{"formula": "α-cristobalite SiO2(101) with 2.4 OSiMe3 and 2.4 OH per nm²", "case": "reaction O-H* + HfCl4 → O-HfCl3* + HCl (first ligand exchange), 1.63 nm² cell", "xc": "transition-state theory on rev-vdW-DF2//r2SCAN+rVV10", "remark": "r2SCAN+rVV10 missed its lab check on barriers; the products lie above the transition state", "log10 of the rate of crossing the barrier in s⁻¹ (from the gas at 1 Torr, per free site, 100 °C)": 2.4, "log10 of the rate of crossing the barrier in s⁻¹ (from the gas at 1 Torr, per free site, 200 °C)": 1.9, "log10 of the rate of crossing the barrier in s⁻¹ (from the gas at 1 Torr, per free site, 300 °C)": 1.6, "log10 of the rate of crossing the barrier in s⁻¹ (from the gas at 1 Torr, per free site, 400 °C)": 1.5, "log10 of the rate constant of crossing the barrier in s⁻¹ (from the adsorbed state, 100 °C)": 6.1, "log10 of the rate constant of crossing the barrier in s⁻¹ (from the adsorbed state, 200 °C)": 7.5}
{"formula": "2×1 reconstruction of the clean Si(001) surface", "case": "reaction B2H6(g) → BH3* + BH3* (dissociative adsorption; the two halves go to opposite ends of two neighbouring dimers) at whichever two nearby dimer atoms give the lowest path (bare Si and bare Si), 2.36 nm² slab cell", "xc": "transition-state theory on HSE06-D3(BJ)//r2SCAN+rVV10", "remark": "r2SCAN+rVV10 missed its lab check on barriers", "log10 of the rate of crossing the barrier in s⁻¹ (from the gas at 1 Torr, per free site, 400 °C)": 3.0, "log10 of the rate of crossing the barrier in s⁻¹ (from the gas at 1 Torr, per free site, 600 °C)": 2.8, "log10 of the rate of crossing the barrier in s⁻¹ (from the gas at 1 Torr, per free site, 800 °C)": 2.8, "log10 of the rate of crossing the barrier in s⁻¹ (from the gas at 1 Torr, per free site, 1000 °C)": 2.8, "log10 of the rate constant of crossing the barrier in s⁻¹ (from an intermediate, 400 °C)": 7.6, "log10 of the rate constant of crossing the barrier in s⁻¹ (from an intermediate, 600 °C)": 8.9}
{"formula": "Si(001) surface with a 2×1 surface unit cell and Cl termination", "case": "reaction GeH4(g) + Cl* → H* + GeH3Cl(g) (exchange with a surface group; the two bonds swap partners) at a surface Ge atom next to Ge, 2.36 nm² slab cell", "xc": "transition-state theory on rev-vdW-DF2//r2SCAN+rVV10", "remark": "not checked against measurements", "log10 of the rate of crossing the barrier in s⁻¹ (from the gas at 1 Torr, per free site, 400 °C)": -6.4, "log10 of the rate of crossing the barrier in s⁻¹ (from the gas at 1 Torr, per free site, 600 °C)": -4.3, "log10 of the rate of crossing the barrier in s⁻¹ (from the gas at 1 Torr, per free site, 800 °C)": -2.9, "log10 of the rate of crossing the barrier in s⁻¹ (from the gas at 1 Torr, per free site, 1000 °C)": -1.9}